Calculated properties

According to PBEsol, HfCrN2 (hafnium chromium nitride) (P-3m1) has a N(E) within ~0.2 eV of E_F of 0.353 states/eV per atom, a Fermi-surface average of v_F of 3.368 10⁵ m/s, a DOS spin polarization near E_F of 29.46 % and a highest spin moment of any atom of 2.145 Bohr magnetons.